Simulation summary

crystal & space group & system & theory & result \\
\hline
SnNb₅Ge₂ & Fmmm & neutral Nb-on-Sn antisite defect (Nb_Sn), 32 atoms per supercell & PBEsol & mean density of states in a window of roughly ±0.4 eV centred on EF 0.534 states/eV per atom \\
PdAu6In2 & C2/m & - & PBEsol & average volume per atom 17.4 Å^3/atom \\